DFT results

formula	symmetry	method	remark	result
RhNiYB₂C	I-4m2	r²SCAN	metallic, and in good metals electrons carry most of the heat	electronic thermal conductivity LσT at 300 K (Wiedemann–Franz) 54 W m-1 K-1; ratio of bulk to shear moduli (K/G) 2.43; speed of sound (longitudinal) 6.88 km s⁻¹; transverse sound velocity 3.55 km s⁻¹; v_m 3.97 km s⁻¹; T_Debye 524 K; minimum lattice thermal conductivity 1.5 W m-1 K-1
CuEr₂Ge₄O₁₂	P-1	HSE	4f moments left out	magnitude of the largest Cu magnetic moment within atomic spheres 0.77 μB
NaLi2Mn(CO3)(PO4)	P-1	r2SCAN+U	-	CBM effective mass 0.65 m_e
Mn-Au-Al compound MnAuAl	P4/mmm	r²SCAN	-	cell volume per atom 15.4 A^3/atom
ordered Sr₀.₅Ca₀.₅Bi₃	P4/mmm	r2SCAN+rVV10	-	electronic density of states N(E_F) with SO coupling 0.46 per eV per atom
AmS₂Cl₂	C2/m	HSE	-	calculated band gap E_g 0.73 eV
thallium fluoride (TlF₄)	C2/m	r2SCAN+rVV10 shifted to the HSE06 gap	-	refractive index (589 nm, 36° from c) 1.55; n (E ∥ b, λ = 589 nm) 1.56; 589 nm refractive index along an indicatrix axis inclined at 22° to a 1.70
Pd-Au-Bi compound Pd₂AuBi	P4/mmm	r²SCAN	-	average Bader volume per Pd atom 17.1 Å³; average Bader volume per Au atom 19.3 Å³; average Bader volume per Bi atom 20.2 Å³
Hf-Ru-Zn compound HfRuZn₄	F-43m	r2SCAN+SOC	-	r²SCAN energy gap with spin-orbit interaction 0.38 eV
Ca-Au-Zn compound CaAu₃Zn₂	Cmcm	r²SCAN	-	electronic density of states N(E_F) with SO coupling 0.34 per eV per atom
lanthanum aluminum boride (LaAl₂B₂₈)	P1	r2SCAN shifted to the HSE06 gap	-	calculated absorption threshold measured from the band-gap energy 0.21 eV; direct absorption onset at α = 10 μm⁻¹ 0.98 eV; direct absorption coefficient at 589 nm 9.4 per μm; limiting efficiency of a 0.5-micrometre-thick solar cell based on the direct absorption spectrum 3.8 %
C₃₀H₄₄N₂O₄	P-1	r2SCAN+rVV10	-	m_e* (16° from [110]) 18 m_e; m_e* (22° from [1−10]) 24 m_e
Y₂OSe₂	Pnma	r²SCAN	-	cell volume per atom 22.0 A^3/atom
In₂MgPo₄	I-42m	r2SCAN+rVV10	-	calculated minimum direct band gap 0.29 eV; calculated band gap with SOC 0.00 eV
potassium yttrium mercury selenide (KYHgSe₃)	Cmcm	r2SCAN+SOC	-	valence-band spin splitting 0.00 meV; VB spin-splitting coefficient α 0.00 eV Å; magnitude of the conduction-band spin splitting 0.00 meV; conduction band spin splitting parameter α_c 0.00 eV Å
scandium niobium carbide (Sc₅NbC₄)	C2/m	r²SCAN	-	average QTAIM charge of Nb 1.87 e; average QTAIM charge of C -2.10 e